Q: What does DFT-PBEsol give for TaAu5 [C2/m] (at 12 GPa)?
A: The DOS within ~0.2 eV of EF is 0.433 states/eV per atom.

Q: What does optB88-vdW give for Y2PdAg [P4/mmm]?
A: The DOS within ~0.2 eV of EF is 0.798 states/eV per atom.

Task: estimate the DFT-r2SCAN result for HfPt2Au [I4/mmm] (+1% biaxial strain in the (001) plane, other dimensions held).
Answer: DOS within ~0.2 eV of EF 0.276 states/eV per atom, avg. Fermi velocity vF 7.127 10⁵ m/s, E(ε) − E(0) 4.729 meV per atom and average in-plane stress (tensile positive) 4.495 GPa

Q: What does DFT (LDA) give for HfSTe [P6_3mc]?
A: The DOS within ~0.2 eV of EF is 0.295 states/eV per atom.

Task: estimate the DFT-HSE06 result for TiRh7 [Fm-3m].
Answer: DOS within ~0.2 eV of EF 0.816 states/eV per atom, G_Hill 170.2 GPa, modulus of elasticity (Hill average) 424.3 GPa, second-order elastic constant C11 441.6 GPa, second-order elastic constant C12 197.2 GPa and second-order elastic constant C44 212.6 GPa

Q: What does DFT-r2SCAN give for Cr2Ta2C3 [C2/m] (+3% biaxial strain in the (010) plane)?
A: The DOS within ~0.2 eV of EF is 0.462 states/eV per atom, the E(ε) − E(0) is 32.96 meV per atom and the average in-plane stress (tensile positive) is 15.45 GPa.

Q: What does r2SCAN+SOC give for YAuSn [P63mc]?
A: The DOS within ~0.2 eV of EF is 0.180 states/eV per atom.

Q: What does DFT-r2SCAN give for Ba2RuRhGe2 [P-4m2] (+1% uniaxial strain along [100])?
A: The DOS within ~0.2 eV of EF is 0.819 states/eV per atom, the E(ε) − E(0) is 0.858 meV per atom and the longitudinal stress in uniaxial tension (+) or compression (−) is 0.936 GPa.

Q: What does LDA (VWN) give for Ge3SSeTe4 [P3m1] (on the lattice of Hf3SSeTe4)?
A: The DOS within ~0.2 eV of EF is 0.762 states/eV per atom.

Q: What does DFT-PBEsol give for LaHgSi [P6_3/mmc]?
A: The DOS within ~0.2 eV of EF is 0.675 states/eV per atom, the G_Hill is 51.31 GPa, the modulus of elasticity (Hill average) is 127.5 GPa, the second-order elastic constant C11 is 171.9 GPa, the second-order elastic constant C12 is 62.02 GPa and the second-order elastic constant C13 is 48.58 GPa.

Task: estimate the DFT-r2SCAN result for TaCoRh [C2/m].
Answer: DOS within ~0.2 eV of EF 0.689 states/eV per atom

Task: estimate the WC result for HfNb2Al [P4/mmm] (on the lattice of TaNb2Al).
Answer: DOS within ~0.2 eV of EF 0.895 states/eV per atom and avg. Fermi velocity vF 3.262 10⁵ m/s

Task: estimate the PBEsol+SOC result for HfVP [P-62m].
Answer: DOS within ~0.2 eV of EF 0.929 states/eV per atom, largest on-site spin moment 0.687 Bohr magnetons and largest single-atom μ_orb (magnitude) 0.029 Bohr magnetons

Q: What does DFT-r2SCAN give for cubic lutetium dihydride?
A: The DOS within ~0.2 eV of EF is 0.181 states/eV per atom, the avg. Fermi velocity vF is 7.692 10⁵ m/s, the direction-averaged Drude plasma frequency is 5.261 eV and the ρ0λ averaged over transport directions is 13.94 10⁻¹⁶ Ω m².

Q: What does AM05 give for MgLa2 [P4/mmm]?
A: The DOS within ~0.2 eV of EF is 1.220 states/eV per atom.

Q: What does OFR2 give for Pd2Ni [I4/mmm] (+3% uniaxial strain along [001])?
A: The DOS within ~0.2 eV of EF is 1.242 states/eV per atom, the avg. Fermi velocity vF is 3.225 10⁵ m/s, the spin polarization P close to the Fermi level is -69.13 % and the largest on-site spin moment is 0.913 Bohr magnetons.